Calculated properties

With PBEsol with a finer k-mesh on r²SCAN+rVV10 geometries, we obtain for a tetragonal-phase (P4mm) BaTiO3 (001) capacitor with a SrO-ended SrRuO3(001) lower electrode and a Pd(001) upper electrode, shorted (17 cation planes ending in TiO2, cubic perovskite SrRuO3 and fcc Pd electrodes coherently matched to the film, abrupt single-domain model, P pointing from the top interface toward the bottom) (remark: the same calculation in HSE06 missed its lab check; sensitive to spin; a band edge is near the Fermi level in r2SCAN+rVV10, so carriers may spill into the film) an electron Schottky barrier height with polarization pointing away from the interface of 0.37 eV, an electron Schottky barrier height with polarization pointing toward the interface of 0.01 eV, an E_F − E_V at the interface that the polarisation points away from of 1.45 eV and a hole barrier height for polarization directed toward the interface of 1.81 eV. Calculations on the exchange reaction In(C2H5)2(CH3)(g) + Zn(C2H5)2(g) → In(C2H5)3(g) + Zn(C2H5)(CH3)(g) with ωB97M-V on a saddle from the learned potential OrbMol-v2 (remark: not checked against measurements; DFT didn't confirm this saddle) yield a singlet TS electronic energy with respect to the isolated reactants of -33.2 kJ/mol. Calculations on Cu(111) + 18.2 Br/nm² (adsorbed on the bare surface) (0.66 nm² surface cell) with r²SCAN+rVV10 (remark: a lower structure may exist; a rebuilt layer, which a real surface needn't reach; this method missed its lab check on level shifts) yield an E_vac − E_F of 5.79 eV and a work function shift with respect to the unmodified surface of 0.84 eV. Calculations on the band of the Si-O stretch of OH bonded to Si (the 2nd highest in wavenumber of 3 such; 2 modes per cell) at the reacting site before the step O-H* + O-SiMe2(NMe2)* → (O)2SiMe2* + HNMe2 (earlier: SiMe2(NMe2)2 binds at O-H and loses NMe2 as HNMe2) on amorphous SiO2 with a surface OH density of 4.1 nm⁻² (cell area 1.5 nm²) with rev-vdW-DF2 (remark: one small patch, and a learned potential made the glass) yield an average interatomic distance in the bonds that stretch of 1.611 Å. Calculations on an In atom (bonded to 5 O; to 6 O without the defect; 2.36 Å from the defect) at an O vacancy (charge 0; the missing O was bonded to 3 In and 1 Zn; nearest metals In at 1.6 Å, In at 2.1 Å, In at 2.4 Å, Zn at 2.7 Å and In at 3.7 Å) in amorphous In-Zn mixed oxide with a molar In-to-Zn ratio of 2:1 with LAK on r²SCAN geometries (remark: such values missed their lab check, which had only other elements; a learned potential made the glass; it may ionize in a larger cell) yield a nuclear quadrupole interaction constant C_Q(¹¹⁵In) of 225 MHz. With PBEsol on HSE06 geometries, we obtain for an O vacancy (charge +2; 1.3 Å into the amorphous In2O3 from the interface; nearest its centre are In at 2.1 Å, O at 2.1 Å and O at 2.3 Å) in a stack of amorphous In2O3 capped with amorphous HfO2 (remark: atoms' shifts narrowly missed their lab check; one small model of the interface; includes a wider rearrangement of the stack) an initial-state O 1s XPS shift produced by the defect at a single atomic site 2.6 Å from its center of 0.02 eV, an initial-state In 3d XPS shift produced by the defect at a single atomic site 2.6 Å from its center of 0.64 eV, an initial-state O 1s XPS shift produced by the defect at a single atomic site 2.7 Å from its center of 0.17 eV, an initial-state O 1s XPS shift produced by the defect at a single atomic site 2.9 Å from its center of 0.63 eV, a defect-induced O 1s BE shift without final-state effects (one atom 3.0 Å from the defect center, lower signed value of the 2 site types there) of -0.01 eV and a defect-induced O 1s core-level binding energy shift (initial-state approximation, mean of 2 atoms at 3.0 Å from the defect centre, higher-valued of 2 groups there) of 0.40 eV. With r²SCAN+rVV10//rev-vdW-DF2, we obtain for the reaction O2* → 2 O* on Ir(211) precovered with 1.8 CH2CHCH2 per nm² (1.09 nm² cell) (remark: not checked against measurements) a ΔE_r (each adsorbed species calculated separately) of -2.58 eV. With r²SCAN, we obtain for a Zr–Cu defect pair (Zr_Hf–Cu_i) in m-HfO2 (charge +3, atom: Cu with 4 O at 1.82 to 1.83 Å and 2 Hf at 2.58 Å, part of the defect) a Cu Bader charge q (ground state) of 1.13 e. With HISS, we obtain for a Si dangling bond (backed by two Si and one Ge, a model of the Pb1 centre) near the interface of SiO2 on Si0.5Ge0.5(001) strained to Si (1.0 Å into the Si0.5Ge0.5 from interface 1, total charge 0, reaction: Si-H → H in one of that atom's back bonds) (remark: one path at one site in one model; the end is hardly a minimum; the same calculation in HSE06 missed its lab check) a reverse energy barrier of 0.08 eV and a reaction energy, ΔE of 2.01 eV. Calculations on the gas-phase dissociative ionization e⁻ + ZrCl(NMe2)2 → ZrCl(NMe2) + NMe2⁺ (rearranged) + 2 e⁻ with PBE0-D3(BJ)//ωB97X-D3(BJ) (remark: not checked against measurements; a ground state's spin is unsure) yield an E_th (thermochemical, 0 K) of 9.80 eV. With ωB97M-V/SMD//B3LYP-D4 with no outer waters, we obtain for the dication [Zr(H3SiO4)2(H2O)6]²⁺ in water (dodecahedral, singlet, ligand bound by 2 O, protonated at O ×6; ligand, in any protonation state: silicate) a q_IAO(Zr) of 1.78 e, a mean IAO partial charge per coordinated H3SiO4 of -0.43 e, an average net charge per water ligand from IAO population analysis of 0.18 e and a partial charge on the most positive H atom from intrinsic atomic orbital analysis of 0.443 e. With r²SCAN, we obtain for antipolar Pbca ZrO2 with a cation-site Ca fraction of 3.12% and O-site vacancy fractions of 1.56% compensating plus 3.12% uncompensated (σ = 0, single SQS configuration, Zr31CaO61) (remark: not checked against measurements) a min(a_pc, b_pc, c_pc) of 5.049 Å, an intermediate pseudo-cubic cell parameter of 5.100 Å and a long-axis lattice parameter of the pseudocubic cell of 5.269 Å. With BEEF-vdW on rev-vdW-DF2 geometries, we obtain for an ordered monolayer of the phosphonic acid C12H27O3P (R-PO(OH)2 → RPO3* + H2, R = dodecyl) on pristine Rh(111) (remark: not checked against measurements; a small difference, which magnifies errors) a reaction energy per additional molecule as coverage goes from 3.22 to 4.02 nm⁻² (negative if favourable) of -1.5 eV and a reaction energy per additional molecule as coverage goes from 4.02 to 4.60 nm⁻² (negative if favourable) of 1.0 eV. With HSE06, we obtain for a B–Be defect pair (B_Al–Be_Al) in 2H-AlN (charge 0, spin 1/2, about C1 symmetry, nucleus: Al with 4 N at 1.88 to 1.93 Å, 4.3 Å from the atom with the most spin) an aluminum-27 nuclear quadrupole coupling eQV_zz/h of 2.36 MHz, an asymmetry parameter η of 0.79, an atomic spin population (Voronoi partitioning) of 0.010 electrons, a s-orbital spin population in the atom's PAW sphere of 0.001 electrons, a p contribution to the site's PAW-sphere spin magnetisation of 0.006 electrons and an integrated d spin density inside the atomic PAW sphere of 0.002 electrons. With HISS, we obtain for Sn incorporated on the Y sublattice in cubic Y2O3 (Ia-3, #206) (on Y bonded to 6 O at 2.28 Å on average, magnetization 0 μB per cell at charge -1 and 1 μB per cell at charge -2) (remark: one charge is never the lowest (negative U); such barriers missed their lab check, and real ones can be far lower) a classical thermal barrier for electron capture from the 1D configuration-coordinate model, starting charge state -1 of 0.24 eV. Calculations on Hf0.5Zr0.5O2:Ce (Pca2₁, Ce on 12.5% of cation sites) ((111) film, -2% biaxial strain, Hf14Zr14Ce4O64 SQS cell, homogeneous polarization switching with polar and spacer layers interchanged) with r²SCAN+rVV10 yield a mean anion displacement relative to the cations of 0.534 Å and an anion effective charge Z_eff averaged over its displacement of -1.95 e. Calculations on an ordered monolayer of the alkyne C12H5F17 (Ge-H* + R-C≡CH → Ge-CH=CHR*, R = 1H,1H,2H,2H-perfluorodecyl) on Ge(111) with every atop Ge site capped by one H atom (2-molecule cell, 3.61 molecules/nm²) with rev-vdW-DF2 yield a number of gauche defects in the tails of 0 per cell, an average number of bonds to the surface of 1 per molecule and an average length of the bonds between the molecule's carbon and surface germanium of 1.96 Å. With DD-RSH-CAM, we obtain for Ca incorporated on the Zn sublattice in ZnMgSe2 (P-4m2, #115) (chemically ordered alloy) (remark: a charge may not be stable) a (0/2+) thermodynamic transition level above the valence band edge of 0.22 eV and a (0/2+) thermodynamic transition level below the conduction band edge of 3.53 eV. With RPBE//r²SCAN+rVV10, we obtain for the reaction N(g) → N(surface) on Si(100) slab with N surface coverage of 6.8 atoms per square nanometre, built from the bare p(2×2) surface with buckled dimers (1.18 nm² surface cell) (remark: r2SCAN+rVV10 missed its lab check on metals; a rebuilt layer, which a real surface needn't reach) a coverage-averaged reaction energy, 0 → this coverage of -5.89 eV. With r²SCAN, we obtain for a Ga atom (bonded to 4 O; 3.59 Å from the defect) at an O vacancy with one H 2.8 Å away (charge -1; as H on metal; the missing O was bonded to 2 Ga and 1 Zn; the metals nearest to the vacant site are Ga at 1.5 Å, Ga at 1.5 Å, Zn at 2.6 Å, Ga at 3.5 Å and Zn at 3.5 Å) in amorphous Ga-Zn mixed oxide with a molar Ga-to-Zn ratio of 2:1 (remark: not checked against measurements; a learned potential made the glass; metals trap two of the electrons; without the cell's charged background, about 0.2 eV higher per unit of positive charge; with the core hole its sign may differ) a Ga 1s XPS binding energy shift (initial-state approximation) referenced to the mean of all Ga sites in the defect-free film of -0.26 eV and an initial-state gallium 1s core-electron binding energy minus that of the same atom without the defect of 0.12 eV. With HSE06, we obtain for Mn incorporated on the Ti sublattice in rutile TiO2 (P42/mnm, #136) (charge +1, spin 2, about C1 symmetry, nucleus: O with 3 Ti at 1.94 to 1.99 Å, 4.13 Å from the atom with the most spin, mean of 4 alike) (remark: a lower, rearranged state exists) a ¹⁷O Fermi contact term of -1.15 MHz, a ¹⁷O dipolar hyperfine coupling T (A∥ = a_iso + 2T) of -1.10 MHz, a C_Q(¹⁷O) of 1.77 MHz, an asymmetry parameter η of 0.85, an atomic spin population (Voronoi partitioning) of 0.022 electrons and a s-orbital spin population in the atom's PAW sphere of 0.001 electrons. Calculations on Ga–N bond cleavage in GaF2(H2O)-NHGa(OH)2(H2O) (a cluster model of GaN) by HF together with H3O⁺ in aqueous solution (route starting with metal binding of the new group, in 1 M pre-associated etchant with 3 extra explicit solvent waters) with LC-ωPBE-D3(BJ)/SMD//B3LYP-D4 (remark: this method missed its lab check; the metal has fewer neighbors than in many solids, so may react far more easily than its film; the metal may hold too few waters; ωB97M-V's barriers on metals are below measured ones; forms with a further bridge, which can be much lower, were left out) yield an overall free-energy barrier ΔG‡ (25 °C, largest climb from the reactants or any earlier minimum) of 66.3 kJ/mol and a per-bond log10 TST rate (rate in s⁻¹) for 1 M preassociated etchant at T = 25 °C of 1.2. With r²SCAN, we obtain for substitutional W (for Ni) at the NiAl(110)‖Ta(110) coincidence interface with bcc Ta (interfacial solute density of one atom per 0.70 nm², 2:3 surface cells in coincidence at 0°, tantalum layer strained by 0.1% and 0.1%) (remark: this method missed its lab check; an idealized interface, with no sites tried inside the Ta; the conductor would break within itself first) a change in Griffith work of interfacial separation per solute atom (Rice-Wang, negative if embrittling), solute on the tantalum fracture surface of 1.26 eV and an areal change in interface separation energy caused by the solute, solute left on the Ta surface of 0.29 J/m2. Calculations on a Ta interstitial defect in wurtzite GaN (P63mc, #186) (charge state +3, free-carrier scattering neglected, defect concentration 1 × 10²⁰ cm⁻³, directionally averaged) with PBEsol (partly with r²SCAN force constants) + T-matrix and Boltzmann transport (remark: the same calculation in r2SCAN missed its lab check on dopants that give free carriers; the defect's scattering is probably a little low; rough, as a distortion around the defect is nearly unstable) yield a lattice contribution to thermal conductivity at 300 K including boundary scattering with L_b = 20 nm of 11.8 W/m·K, a lattice contribution to thermal conductivity at 300 K including boundary scattering with L_b = 100 nm of 20.1 W/m·K and a lattice contribution to thermal conductivity at 300 K including boundary scattering with L_b = 1000 nm of 28.8 W/m·K.